Within r²SCAN on HSE06 geometries, Si<sub>Y</sub>–H<sub>i</sub> in C-type yttria (charge +1, spin 1/2, on the Y site with 6 O at a mean 2.28 Å, about C1 symmetry, nucleus: Y with 6 O at 2.22 to 2.34 Å, 3.57 Å from the atom with the most spin) (remark: this charge is never the stable one; the isotropic part lacks core polarization) is found to have a ⁸⁹Y isotropic hyperfine coupling constant of -8.63 MHz and a ⁸⁹Y dipolar hyperfine coupling constant T (A∥ = A<sub>iso</sub> + 2T) of -0.65 MHz.

MgZnO2 (Pmc21) with Mo on 3.12% of the Zn sites (6.6×10²⁰ cm⁻³) (ordered alloy, periodic array of neutral dopants, at the undoped r2SCAN lattice, site symmetry 1, no spin-orbit coupling) was studied in TASK on r²SCAN geometries (remark: not checked against measurements; another form is close in energy, and other methods may prefer it; its carriers are neither clearly free nor bound), where its calculated mean energy of the third-lowest majority-spin Mo d level in the gap (above the valence band edge) equals 3.45 eV, its calculated bottom of the third-lowest majority-spin Mo d level in the gap (above the valence band edge) equals 3.40 eV, its calculated top of the third-lowest majority-spin Mo d level in the gap (above the valence band edge) equals 3.46 eV, its filling of the third-lowest majority-spin Mo d level in the gap equals 100 % and its share on Mo of the third-lowest majority-spin Mo d level in the gap equals 69 %.

the reaction AlH(CH3)2* → Al(CH3)2* + H* on Al-terminated θ-CuAl2(001) precovered with 9.6 Cl per nm² (1.46 nm² cell) was studied in r²SCAN+rVV10//rev-vdW-DF2 (remark: the same calculation in rev-vdW-DF2 missed its lab check on clean surfaces' barriers; the surface itself rearranges; the layer rearranges into a higher form than its reference, and a lower one may exist; the layer has a lower arrangement that the search missed; may include a further rebuilding of the surface), where its reaction barrier measured from the adsorbed reactant equals 0.26 eV.

Within DFT (r2SCAN), ruthenium metal (Ru) in Fm-3m (relaxed (111)[11-2] shear, constant hydrostatic P = 8 GPa, stress and strain measured from the pressurized state) (remark: past the first instability in r2SCAN) is found to have a minimum phonon frequency over q-points commensurate with a small supercell at a shear strain of 10.5% (excluding acoustic modes at Γ, imaginary given as negative) of -0.88 THz, a minimum phonon frequency over q-points commensurate with a small supercell at a shear strain of 14% (excluding acoustic modes at Γ, imaginary given as negative) of -3.06 THz and a minimum phonon frequency over q-points commensurate with a small supercell at a shear strain of 21% (excluding acoustic modes at Γ, imaginary given as negative) of -5.34 THz.

the CH<sub>3</sub>C(CH<sub>2</sub>)OH adsorbate on Ir(100) was studied in detailed balance with unit sticking on RPBE//rev-vdW-DF2 (remark: the same calculation in rev-vdW-DF2 missed its lab check on binding energies), where its base-10 logarithm of the desorption rate constant in s⁻¹ at 200 °C equals 12.3, its base-10 logarithm of the desorption rate constant in s⁻¹ at 300 °C equals 13.3 and its base-10 logarithm of the desorption rate constant in s⁻¹ at 400 °C equals 14.0.

Within LAK on r²SCAN+rVV10 geometries, 2H-MoTe<sub>2</sub> (space group P63/mmc) doped with 1.6×10²¹ cm⁻³ oxygen occupying 6.25% of the tellurium sites (periodically doped bulk layered solid, neutral dopants, cell held at the pristine r2SCAN+rVV10 size and shape, no spin-orbit interaction) (remark: not checked against measurements) is found to have an E<sub>v</sub>(doped) − E<sub>v</sub>(undoped) for the lowest sublevel of the split edge of -0.444 eV, a VBM spectral weight (lowest split component) of 28 %, an energy of the second-lowest VBM-derived level in the doped crystal relative to the undoped VBM of 0.327 eV and a share of the valence-band-edge spectral weight in the second-lowest split level of 61 %.

Si<sub>Ga</sub>–Zn<sub>Ga</sub> in zinc blende gallium(III) phosphide (charge 0, Cs symmetry, local vibrational mode: the 3rd highest of 3) was studied in DFT (r2SCAN), where its harm. freq. equals 448 cm-1, its harmonic vibrational frequency (64-site supercell, single k-point) equals 450 cm-1 and its harmonic frequency with the defect's ²⁸Si replaced by ³⁰Si equals 440 cm-1.

the reaction Ir(Me-amd)(CO)* → Ir(Me-amd)* + CO* on Si-terminated IrSi(011) (axes b < a < c) precovered with 15.3 Si per nm² (1.57 nm² cell, Me-amd: N,N'-dimethylacetamidinate) was studied in optB88-vdW//rev-vdW-DF2 (remark: the same calculation in rev-vdW-DF2 missed its lab check on clean surfaces' barriers; the surface itself rearranges; the layer is metastable), where its reaction barrier measured from the adsorbed reactant equals 0.90 eV and its transition-state energy relative to that on the clean surface, both referenced to the gas phase equals -0.90 eV.

Mo migration by the vacancy mechanism in AuAl2 in Fm-3m (on Al's site, paired with a vacancy of Al, rich limits set by the pure elements or spontaneous vacancies, ignoring other compounds) was studied in PBEsol on r²SCAN geometries (remark: the same calculation in r2SCAN missed its lab check; may not be converged with the cell's size; a moment differs between the k-meshes; diffusion in real samples may be far faster), where its diffusion activation energy at the equilibrium vacancy concentration under Au-rich conditions equals 2.46 eV and its diffusion activation energy at the equilibrium vacancy concentration under Al-rich conditions equals 3.13 eV.

Within ωB97M-V/SMD//B3LYP-D4, the aqueous cleavage of the Si-C bond of SiH-CH2 at a corner of the cage Si4(CH2)6, whose other corners bear H (a cluster model of SiC) by HF (3 additional explicit waters, 1 M etchant, alternative (not the lowest) path, dissociative mechanism) (remark: this method missed its lab check) is found to have an activation free energy at 25 °C (largest rise from the reactants or any earlier minimum) of 183.7 kJ/mol.

Within RPBE-D3(0) on r²SCAN+rVV10 geometries, an isolated N atom on free-standing 1L h-BN with a hexagonal six-atom pore whose 6 rim atoms are each bonded to one H (remark: barely checked against measurements; a lower state that displaces an atom of the sheet isn't counted) is found to have an adsorption energy E<sub>ads</sub> at the most favourable site (referenced to the free atom, positive means bound) of 1.00 eV, an E(adsorbed) − E(sheet) − ½E(N<sub>2</sub>), deepest site of 4.03 eV and a change in adsorption energy from the pristine sheet to the deepest site, negative if more strongly bound of -0.58 eV.

An O atom (bonded to 2 Ga; to 3 Ga without the defect; 2.41 Å from the defect) at an O vacancy (charge +2; the missing O was bonded to 3 Ga; nearest metals Ga at 1.4 Å, Ga at 2.0 Å, Ga at 2.3 Å, Ga at 2.7 Å and Ga at 3.3 Å) in Ga<sub>2</sub>O<sub>3</sub> in the amorphous state was studied in LAK on r²SCAN geometries (remark: such values missed their lab check; a learned potential made the glass), where its electric quadrupole coupling constant C_Q of the O-17 nucleus equals -5.07 MHz.

Within r²SCAN-D4//ωB97X-D3(BJ), the gas-phase dissociative ionization e⁻ + PCl2(hmds) → PCl2 + hmds⁺ (rearranged) + 2 e⁻ (hmds: bis(trimethylsilyl)amido) (remark: not checked against measurements) is found to have a thermochemical threshold at 0 K of 9.11 eV.

Within rev-vdW-DF2//r²SCAN+rVV10, the etch step (*Ge)2(*SiH)Ge• + SF4(g) → (*Ge)2(*SiH)GeF + SF3(g) (the dangling bond taking F from SF4) on Si0.5Ge0.5(100)-(2×1), with one H on each dimer atom (1.22 nm² cell) (remark: r2SCAN+rVV10 missed its lab check on barriers; one random arrangement of the alloy; semilocal DFT tends to lower or remove radicals' barriers) is found to have an activation energy from the adsorbed state of 0.35 eV, a relative TS energy (separated reactants = 0) of -0.12 eV, an energy barrier for the back reaction from the adsorbed product complex of 1.17 eV and a ΔE<sub>overall</sub> (maximum of later-state minus earlier-state energy, incl. desorption) of 0.50 eV.

Within DD-r²SCAN, a Na<sub>C</sub> center in diamond (carbon) (overall spin moment 1 μB when the defect charge is -2, 0 μB when it is -3) (remark: an unsure charge correction) is found to have a mass-weighted displacement ΔQ between charge states -2 and -3 of 0.84 amu^½ Å and a largest shift in atomic position between the relaxed -2 and -3 charge states of 0.15 Å.

The etch step (*O)3Si(CH3) + HF(g) + NH3(g) → (*O)2SiF(CH3) + *OH + NH3(g) (HF breaking the Si-O back bond, with NH3 as the proton's relay) on Si-CH<sub>3</sub>-terminated α-cristobalite SiO<sub>2</sub>(101) at 4.9 groups nm⁻² (cell area 1.63 nm²) was studied in rev-vdW-DF2//r²SCAN+rVV10 (remark: r2SCAN+rVV10 missed its lab check on barriers; the saddle may be that of another motion), where its activation energy from the adsorbed state equals 1.11 eV, its relative TS energy (separated reactants = 0) equals 0.14 eV, its energy barrier for the back reaction from the adsorbed product complex equals 0.23 eV and its ΔE<sub>overall</sub> (maximum of later-state minus earlier-state energy, incl. desorption) equals 1.11 eV.

Within PBEsol ΔSCF on r²SCAN geometries, C<sub>As</sub>–Si<sub>B</sub> in cubic boron arsenide in F-43m (charge 0, atom: Si with 1 C at 1.89 Å and 3 As at 2.33 Å, part of the defect) (remark: such values missed their lab check; one k-point can split like atoms by about 0.3 eV; the frozen core may make Si's shifts 10 to 20% too large) is found to have a Si 2p core-level shift with respect to Si_B in the +1 charge state of -0.25 eV.

the reaction of adsorbed 1-dimethylamino-2-propoxide with CH<sub>3</sub>CH<sub>2</sub>OH* to form adsorbed 1-dimethylamino-2-propanol and CH<sub>3</sub>CH<sub>2</sub>O* on Ni(111) (Hdmap: 1-dimethylamino-2-propanol, dmap: 1-dimethylamino-2-propoxide) was studied in r²SCAN+rVV10//rev-vdW-DF2 (remark: the same calculation in rev-vdW-DF2 missed its lab check; the saddle has no imaginary mode on a rigid slab), where its ΔE‡ from the separately adsorbed reactants equals 0.42 eV.

The reaction Y* + 3 F* + 3 H(Me2amd)(g) → Y vacancy + Y(Me2amd)3(g) + 3 HF(g) (Me2amd = N,N'-dimethylacetamidinate) at a top Y atom (originally bonded to 8 F) on (010) YF<sub>3</sub> (1.66 nm² supercell) was studied in RPBE//r²SCAN+rVV10 (remark: r2SCAN+rVV10 missed its lab check on which materials etch), where its energy of the overall reaction per atom removed equals 5.22 eV.

SiFI(ads) on the mixed Mo–Si termination of tetragonal MoSi<sub>2</sub>(110) was studied in r²SCAN+rVV10//rev-vdW-DF2 (remark: the same calculation in rev-vdW-DF2 missed its lab check; some starts fell apart, so it may be short-lived), where its formation energy ΔE<sub>f</sub> with respect to gaseous HF, SiH<sub>4</sub>, HI and H<sub>2</sub> equals -3.19 eV.

Within ωB97M(2) with measured sublimation enthalpies, the reaction PtF6(g) + 1/2 B2H6(g) → Pt(s) + BF3(g) + 3 HF(g) (remark: the same calculation in ωB97M-V missed its lab check) is found to have a ΔH<sub>r</sub> at 298 K of -14.10 eV.

Within hybrid DFT (HSE06), C<sub>O</sub>–Hf<sub>Al</sub> in alpha-aluminum oxide in R-3c (charge 0, spin 1/2, about C1 symmetry, nucleus: O with 4 Al at 1.87 to 1.94 Å, 2.83 Å from the atom with the most spin) is found to have a ¹⁷O Fermi contact term of -5.47 MHz, a ¹⁷O anisotropic HFCC A<sub>aniso</sub> (A∥ = A<sub>iso</sub> + 2A_aniso) of -2.04 MHz, a spin density integrated over the atom's Voronoi cell of 0.011 electrons, a s-projected spin magnetization within the atom's PAW sphere of 0.001 electrons and a local p-channel spin population (PAW-sphere projection) of 0.008 electrons.

a Si dangling bond (backed by two C and one N) with added O near the interface of nitrided SiO2 on 4H-SiC(11-20) (0.7 Å into the 4H-SiC from interface 2) was studied in hybrid DFT (HSE06) (remark: one site in one model), where its net spin moment of the cell at charge 0 equals 1 μB, its minimum bond length at the O atom (O–Si bond), charge state 0 equals 1.637 Å, its intrinsic atomic orbital charge, O atom, q = 0 equals -0.52 e and its max. Hirshfeld spin per atom (O, q = 0) equals 0.79 μB.

N on C's site next to a vacancy of C in 4H-SiC in P63mc (on the hexagonal site of C and the quasi-cubic site of C, net spin 0 μB at charge +1 and 1 μB at charge 0, in a metastable form at charge 0) was studied in DFT (r2SCAN) (remark: the carrier changes its orbital on the way; from an extrapolated curve; such barriers missed their lab check, and real ones can be far lower), where its classical electron capture barrier at charge +1 from the configuration coordinate diagram equals 0.04 eV.

An O atom (bonded to 3 In; 3.47 Å from the defect) at interstitial H (charge +1; as a hydroxyl; nearest metals Zn at 2.5 Å, Zn at 2.6 Å, In at 2.8 Å, In at 2.8 Å and In at 3.2 Å) in amorphous In-Ga-Zn oxide (In:Ga:Zn = 2:1:2) was studied in LAK on r²SCAN geometries (remark: such values missed their lab check; a learned potential made the glass; includes a lasting rearrangement of the glass), where its electric quadrupole coupling constant C_Q of the O-17 nucleus equals 3.98 MHz.

The reaction Sc* + en(g) → Sc(en)* (en = ethylenediamine) at a top Sc atom (originally bonded to 5 F) on ScF3(100) at its fivefold site (1.62 nm² cell) was studied in r²SCAN+rVV10 (remark: not checked against measurements; includes a rearrangement of the surface), where its reaction energy for uptake of the ligand equals -2.58 eV.

Within r²SCAN+rVV10, a bilayer of GaSe-type Ga2SSe (S-Ga-Ga-Se from the bottom) on HfS2 in AbC BccB stacking (atomic planes listed from the bottom, A/B/C for anions, layers strained to share one in-plane unit cell) (remark: not checked against measurements) is found to have an energy relative to AbC AbbA stacking of 10.13 meV per unit cell, a van der Waals gap (distance between facing atomic planes) of 3.171 Å, a potential step (top vacuum minus bottom vacuum) of 218.4 mV, an interlayer shear frequency ω<sub>S</sub> in the rigid-layer model of 12.6 cm-1, an interlayer breathing mode frequency in the rigid-layer approximation of 28.9 cm-1 and a bottom-to-top interlayer electron transfer Δn of -0.23 ×10¹² cm⁻².

Within DFT (PBEsol), Cl at the Σ5 (210)[001] symmetric tilt grain boundary in bcc W (solute coverage 1.11 atoms/nm²) (remark: the same calculation in r2SCAN missed its lab check) is found to have an E<sub>seg</sub> at the most stable site (reference: most stable site in bulk W, negative = bound) of -2.93 eV.

Within PBEsol on HSE06 geometries, C on Si's site next to Ti on Si's site in β-Si3N4 in P63/m (charge -1, spin 1/2, about Cs symmetry, nucleus: C with 3 N at 1.34 to 1.41 Å, part of the defect, 2.92 Å from the atom with the most spin) is found to have an isotropic ¹³C hyperfine coupling constant of 18.6 MHz, a ¹³C anisotropic hyperfine parameter b (A∥ = a + 2b) of -3.82 MHz and a spin density integrated over the atom's Voronoi cell of 0.063 electrons.

Within hybrid DFT (HSE06), a Rh<sub>Ga</sub> center in luzonite Ga<sub>3</sub>AlAs<sub>4</sub> (chemically ordered alloy, elemental reservoirs (Δμ<sub>i</sub> = 0 for all species)) (remark: a hybrid suits this metal reservoir poorly; not checked against measurements) is found to have a ΔE<sub>f</sub>(q = -2) with the Fermi energy at the VBM of 4.16 eV.

Within DFT (PBEsol), migration of the complex of substitutional Zr and a vacancy on Al sites along the Σ3 (112) symmetric tilt grain boundary about [1-10] in CsCl-structured IrAl (remark: not checked against measurements) is found to have a defect segregation energy with respect to bulk IrAl (negative = bound) of -0.73 eV.

Within LC-ωPBE-D3(BJ)/SMD//B3LYP-D4, the oxidation of the Si–Si bond in the silicon cluster model Si(SiH<sub>3</sub>)(OH)<sub>2</sub>-SiH<sub>3</sub> by ClO⁻ in aqueous solution (etchant conc. 1 M, single-step oxidation, 3 added explicit H₂O) (remark: this method missed its lab check; the change with temperature is unreliable; only the oxidant's O transfer was searched, and its Cl transfer may be much faster) is found to have a log10 of the reaction rate per bond in 1/s from the Eyring equation at 80 °C with 1 M etchant of 4.1.